DFT results

Compound & Space group & Theory & Result \\
\hline
Al8In10P20SiZn & P1 & the study of doping limits (r²SCAN+rVV10, against HSE06's band edges) & n-type Fermi-level limit below E_C 0.84 eV; p-type doping limit above the VBM 0.89 eV; doping limit (lesser of n-type and p-type) 0.84 eV \\
Ag2HgS3SnTe & Cm & the study of doping limits (r²SCAN+rVV10, against HSE06's band edges) & n-type Fermi-level limit below E_C -0.05 eV; p-type doping limit above the VBM 0.16 eV; larger of the n-type and p-type doping limits 0.16 eV \\